DFT results

Calculations on monoclinic Os$_3$Sn$_{15}$O$_{14}$ (Cm, no. 8) with DFT-r2SCAN yield a mean net atomic charge of Sn from Bader analysis of 1.45 e, a mean net atomic charge of Os from Bader analysis of -1.07 e and a mean net atomic charge of O from Bader analysis of -1.32 e. Calculations on Y6Bi5Se (C2/m) with r2SCAN+rVV10 yield a mean net atomic charge of Y from Bader analysis of 1.71 e, a mean net atomic charge of Bi from Bader analysis of -1.74 e and a mean net atomic charge of Se from Bader analysis of -1.54 e. Calculations on tetragonal InIr$_3$Sc$_4$ (P4/mmm, no. 123) with DFT-r2SCAN yield a mean net atomic charge of Sc from Bader analysis of 1.60 e, a mean net atomic charge of Ir from Bader analysis of -1.92 e and a mean net atomic charge of In from Bader analysis of -0.64 e. With DFT-r2SCAN, we obtain for EuAl4 (I4/mmm) a mean net atomic charge of Eu from Bader analysis of 1.23 e. Calculations on triclinic ordered Sb$_2$Se$_{2.625}$S$_{0.375}$ (P$\bar{1}$, no. 2) with r2SCAN+rVV10 yield a mean net atomic charge of Sb from Bader analysis of 1.04 e, a mean net atomic charge of Se from Bader analysis of -0.67 e and a mean net atomic charge of S from Bader analysis of -0.85 e. With DFT-r2SCAN, we obtain for monoclinic Am$_2$C$_3$N$_6$ (C2/m, no. 12) a mean net atomic charge of Am from Bader analysis of 2.09 e, a mean net atomic charge of C from Bader analysis of 1.77 e and a mean net atomic charge of N from Bader analysis of -1.58 e. Calculations on antiperovskite NNd3Pb with r2SCAN+rVV10 yield a mean net atomic charge of Nd from Bader analysis of 1.28 e, a mean net atomic charge of Pb from Bader analysis of -1.92 e and a mean net atomic charge of N from Bader analysis of -1.91 e. Calculations on triclinic C$_{14}$H$_{18}$N$_4$O$_3$ (P$\bar{1}$, no. 2) with r2SCAN+rVV10 yield a mean net atomic charge of C from Bader analysis of 0.44 e, a mean net atomic charge of H from Bader analysis of 0.14 e, a mean net atomic charge of O from Bader analysis of -1.16 e and a mean net atomic charge of N from Bader analysis of -1.32 e. Calculations on Rb2LiPuI5 (Cmc21) with r2SCAN+U yield a mean net atomic charge of Rb from Bader analysis of 0.84 e, a mean net atomic charge of Li from Bader analysis of 0.90 e, a mean net atomic charge of Pu from Bader analysis of 1.42 e and a mean net atomic charge of I from Bader analysis of -0.80 e. Calculations on triclinic Hg$_2$CsCl$_4$ (P$\bar{1}$, no. 2) with r2SCAN+rVV10 yield a mean net atomic charge of Cs from Bader analysis of 0.88 e, a mean net atomic charge of Hg from Bader analysis of 0.70 e and a mean net atomic charge of Cl from Bader analysis of -0.57 e. Calculations on tetragonal Ga$_4$Cu$_3$RhCa$_2$ (P$\bar{4}$m2, no. 115) with DFT-r2SCAN yield a mean net atomic charge of Ca from Bader analysis of 1.40 e, a mean net atomic charge of Rh from Bader analysis of -0.83 e, a mean net atomic charge of Cu from Bader analysis of -0.51 e and a mean net atomic charge of Ga from Bader analysis of -0.11 e. With DFT-r2SCAN, we obtain for LaCo6Si4 (P-6m2) a mean net atomic charge of La from Bader analysis of 1.41 e, a mean net atomic charge of Co from Bader analysis of -0.29 e and a mean net atomic charge of Si from Bader analysis of 0.09 e. Calculations on orthorhombic SnB$_2$S$_4$ (Cccm, no. 66) with DFT-r2SCAN yield a mean net atomic charge of Sn from Bader analysis of 1.17 e, a mean net atomic charge of B from Bader analysis of 1.64 e and a mean net atomic charge of S from Bader analysis of -1.11 e. With r2SCAN+rVV10, we obtain for monoclinic ThCu$_2$Cs$_2$Se$_4$ (C2/m, no. 12) a mean net atomic charge of Cs from Bader analysis of 0.77 e, a mean net atomic charge of Cu from Bader analysis of 0.35 e, a mean net atomic charge of Th from Bader analysis of 2.19 e and a mean net atomic charge of Se from Bader analysis of -1.11 e. Calculations on Ba2SrGeO (P4/mmm) with r2SCAN+rVV10 yield a mean net atomic charge of Ba from Bader analysis of 1.19 e, a mean net atomic charge of Sr from Bader analysis of 1.35 e, a mean net atomic charge of Ge from Bader analysis of -2.23 e and a mean net atomic charge of O from Bader analysis of -1.51 e. With r2SCAN+U, we obtain for ZnFeF5·2H2O (Imma) a mean net atomic charge of Zn from Bader analysis of 1.53 e, a mean net atomic charge of Fe from Bader analysis of 2.16 e, a mean net atomic charge of O from Bader analysis of -1.23 e, a mean net atomic charge of H from Bader analysis of 0.65 e and a mean net atomic charge of F from Bader analysis of -0.76 e.